Computed values

| compound | symmetry | system | theory | remark | work function [eV] | measured |
|---|---|---|---|---|---|---|
| HfNbSe4 | P2/m | two-dimensional crystal, 2 layers | PBE | - | 5.04 | - |
| (110)-oriented Heusler VMn2Al surface | - | 10.1 Å film | PBEsol | doubtful | 4.88 | - |
| alpha-TiNI | Pmmn | sheet, 1 layer | PBE+D3(BJ) | - | 5.28 | - |
| 1T-NbS2 | P-3m1 | two-dimensional crystal, 5 layers | PBE+D3(BJ) | - | 5.39 | - |
| (111)-oriented Au surface | - | 7.1 Å film | PBE | - | 5.11 | work function = 5.31 eV (fcc, (111) face) |
| (010)-oriented Co4HfZrSi4 surface | C2/m | 7.4 Å film | PBEsol | - | 4.61 | - |
| ScZn3 | P63/mmc | (0001) surface, 8.8 Å film | AM05 | - | 3.47 | - |
| D03 Fe3Co | Fm-3m | (110) surface, 8.0 Å film | PBE | - | 4.80 | - |
| (100)-oriented Ta5VC6 surface | C2/m | 6.6 Å film | r2SCAN | - | 3.32 | - |
| (11-20)-oriented InGaBi2 surface | R-3m | 4.3 Å film | r2SCAN | - | 4.38 | - |
| (0001)-oriented Pt2Si3 surface | P63/mmc | 6.1 Å film | PBE | - | 4.21 | - |
| (11-20)-oriented NiAl7 surface | P-6m2 | 5.7 Å film | PBEsol | - | 4.09 | - |
| Ag | - | (111) film, about 10 Å thick, with Al for the outermost Ag | PBE | - | 4.23 | - |
| (10-10)-oriented Mn2P surface | P-62m | 5.2 Å film | PBEsol | - | 4.41 | - |
| MoSeTe | - | substitutional Br impurity at the Te site (Br_Te) (site 1 of 2) in a sheet, 25% Br | r²SCAN+SOC | doubtful | 4.95 | - |
| (10-10)-oriented WN surface | P63mc | 10.1 Å film | PBE | - | 4.84 | WN (phase not stated): work function = 5 eV |
| WC-type TaC | P-6m2 | (11-20) surface, 10.7 Å film | PBE | - | 4.07 | TaC (Fm-3m): work function = 3.7 eV (in vacuum, approximate) |
| PdAg2 | - | (001) film, about 9 Å thick ({110} on the underlying cubic axes), with Au for the outermost Ag | PBE | - | 5.02 | - |
| (001)-oriented FeB-type YPt surface | - | 11.0 Å film | PBEsol | - | 3.32 | - |
| (11-20)-oriented MoRu surface | P-6m2 | 8.3 Å film | LDA | - | 4.47 | - |
| NbW2S6 | Cm | sheet, 1 layer | LDA | - | 6.02 | - |
| (001)-oriented B20 CoSi surface | - | 8.8 Å film | PBE | - | 4.53 | CoSi (P213): work function = 4.87 eV (polycrystal) |
| (11-20)-oriented HfTaN2 surface | P-6m2 | 4.5 Å film | PBE | - | 3.91 | - |
| (110)-oriented Fe2CoNi surface | P4/mmm | 8.1 Å film | PBEsol | - | 4.88 | - |